Calculated properties

thermal ALD of Rh on Rh(111) from Rh(EtCp)(chd), then (CH3)3CNH2, doses: 10 Pa for 2 s then 100 Pa for 10 s, with 5 s purges, chd: 1,3-cyclohexadiene by a mean-field microkinetic model on RPBE//rev-vdW-DF2 (worse than guessing on published processes) (remark: this model missed its lab check; the model has no sink for the precursor's carbon, so any that stays limits growth; no growth of Rh, with solid C favoured; that may be false, as this functional puts deposition too far uphill) => net areal density of Rh atoms added per cycle at 300 °C 0.00 atoms/nm²